double perovskite Cs2NaSbCl6 in Fm-3m
functional: r2SCAN meta-GGA
largest principal effective mass of holes: 2.694 m_0
vertical energy spacing from the valence band edge to the next band below: 1.48 eV
larger of the average electron and hole effective masses: 2.69 m_0

LiCaN in No. 62
functional: r2SCAN meta-GGA
largest principal effective mass of holes: 10.06 m_0
vertical energy spacing from the valence band edge to the next band below: 0.26 eV
minimum CB to CB+1 separation ΔE_min around the CBM: 0.68 eV
smallest separation ΔE_min to the next band for near-edge hole states: 0.03 eV